Computed values

| Formula | Space group | System | Functional | D(E) averaged from about 0.2 eV below to about 0.2 eV above E_F [states/eV per atom] | Energy relative to the unstrained structure [meV per atom] | avg. in-plane stress (+ = tension) [GPa] |
|---|---|---|---|---|---|---|
| HfTiRh6 | No. 123 | +2.4% biaxial strain in the (001) plane | DFT-r2SCAN | 0.909 | 17.88 | 7.720 |